crystal; space group; system; functional; remark; result
decomposition of adsorbed SiH3CH3 to adsorbed SiH2CH3 and adsorbed H on silicon-terminated C54 TiSi2(111) with 8.8 preadsorbed bromine atoms per square nanometer; -; 1.36 nm² surface supercell; rev-vdW-DF2; "this method missed its lab check on clean surfaces' barriers; the layer has a lower arrangement that the search missed; the surface itself rearranges; the search may have missed a lower arrangement of the layer; may include a further rebuilding of the surface; the layer is metastable"; ETS relative to the gas-phase reactant 0.70 eV
InAl3P4; P-43m, cubic; N_i, chemically ordered alloy; r2SCAN with HSE06 band edges; "a lower state may be missing; a charge may not be stable"; maximum stable charge state 2 e
4H-SiC; -; nearest-neighbor F_i–S_C pair, global-minimum configuration found for each charge state; DD-r2SCAN; not checked against measurements; "trace of the relaxation volume tensor for q = +1, EF at the VBM 17.3 Å^3; V_rel (q = +1, EF = CBM) 17.8 Å^3; biaxial strain coefficient of the formation energy ((001) plane, tensile strain positive) in charge state +1, Fermi energy at the valence-band maximum -477 meV/%; rate of change of the formation energy with uniaxial-stress tensile strain along [100], q = +1, Fermi energy at the valence band edge, lowest value over orientations -191 meV/%; maximum strain derivative of the defect formation energy over orientations, uniaxial tension along [100], charge state +1, Fermi level at the VBM -189 meV/%"
nitrogen vacancy near the Al2O3/GaN(0001) interface; -; 0.9 Å deep in GaN, interface 2, N-face (000-1) GaN/Al2O3; TASK; "one site in one model; one charge is only metastable; includes a wider rearrangement of the stack; the same calculation in HSE06 missed its lab check"; "Et − Ev (+2/+1), GaN -0.20 eV; Et − Ev (+1/0), GaN 3.42 eV"
beta-Ga2O3; -; Cd_Ga, charge +1, spin 1, on the Ga site with 6 O at a mean 2.00 Å, about Cs symmetry, nucleus: O with 3 Ga at 1.88 to 2.04 Å and 1 Cd at 2.20 Å, 2.78 Å from the atom with the most spin, mean of 2 alike; PBEsol on HSE06 geometries; -; "isotropic hyperfine parameter a for ¹⁷O -7.41 MHz; anisotropic part b of the ¹⁷O hyperfine interaction (A∥ = a_iso + 2b) -10.6 MHz; oxygen-17 quadrupole coupling constant (QCC) -1.96 MHz; integrated spin magnetization in the atom's Voronoi volume 0.131 electrons"
beta-Si3N4; P63/m, hexagonal; nearest-neighbor Ge_Si–C_Si pair, total magnetization (μB): 0 for q = -2, 1 for q = -3, metastable minimum for q = -2; hybrid DFT (HSE06); "one charge is never the lowest (negative U); one vibration describes it poorly; from an extrapolated curve; such values missed their lab check"; Huang–Rhys factor in charge state -3, starting from the geometry of charge state -2 54
In-Ga-Zn oxide (amorphous, 3:2:1 metal atomic ratio); -; "O atom (neighbours In at 2.03 Å (which has 4 O), Ga at 2.12 Å (4 O), In at 2.15 Å (6 O), In at 2.28 Å (5 O); 2.33 Å from the defect) at an O vacancy holding one H (charge +1; as H on metal; the missing O was bonded to 1 In, 1 Ga and 1 Zn; nearest metals Ga at 1.8 Å, Zn at 1.9 Å, In at 2.3 Å, Ga at 3.2 Å and Ga at 3.5 Å)"; DFT (r2SCAN); "such values missed their lab check; a learned potential made the glass"; "C_Q (e²qQ/h) of ¹⁷O -2.07 MHz; asymmetry parameter of the nuclear quadrupole interaction 0.69"
In-Ga-Zn oxide (amorphous, 4:2:3 metal atomic ratio); -; metal atom (of those within 4 Å) whose 1s level changes most at interstitial H (charge +1); HSE06 ΔSCF on r2SCAN geometries; "not checked against measurements; a learned potential made the glass; some sites aren't minima in HSE06; some sites include a lasting rearrangement of the glass"; 1σ of the In 3d CLS (N = 10 sites with In as that atom) 0.31 eV
reaction Ni(CH2CHCH2)(Cp)* → Ni(CH2CHCH)(Cp)* + H* on Ni-terminated δ-Ni2Si(100) (axes b < a < c) precovered with 2.9 N(CH3)2 per nm²; -; 1.05 nm² surface supercell; harmonic transition-state theory on RPBE//rev-vdW-DF2; "the surface itself rearranges; the layer rearranges into a higher form than its reference, and a lower one may exist; may be too fast, as any rise to the separated fragments isn't counted"; log₁₀ of the reaction probability per gas-surface collision at 300 °C, without blocking by the layer -25.6
bare Ru(0001) surface; -; gain peak (mostly the antisymmetric C-H stretch of CH3 bonded to C) in the infrared difference spectrum (after less before, reacting groups only, field normal to the surface, 20 cm-1 line width) of the step Cu(acac)2 → Cu(acac)* + acac*, 1.0 nm² supercell; r2SCAN+rVV10; "such values missed their lab check in r2SCAN+rVV10; the product may have lower forms"; vibrational frequency in the harmonic approximation 3049 1/cm
wurtzite AlN; P63mc; Y on Al's site next to interstitial N, charge +2, C1 symmetry, atom: the defect's N, with 1 N, 1 Al and 1 Y as neighbours; DFT (r2SCAN); -; "Einstein frequency along the stiffest axis (all other atoms fixed) 1308 1/cm; Einstein wavenumber along the intermediate principal axis (all other atoms fixed) 471 1/cm; ν̃_E (softest axis, all other atoms fixed) 310 1/cm"
bulk BP (F-43m) in which Ge substitutes for 3.12% of the P (N_Ge = 1.3×10²¹ cm⁻³); -; regularly spaced neutral dopants, constrained to the pristine r2SCAN cell; DFT (r2SCAN); not checked against measurements; "mean normal strain (εxx + εyy + εzz)/3 on freeing the cell 0.158 %; linear lattice strain per unit dopant concentration 1.18 Å^3; calculated ΔEg from dopant-induced strain only 0.007 eV"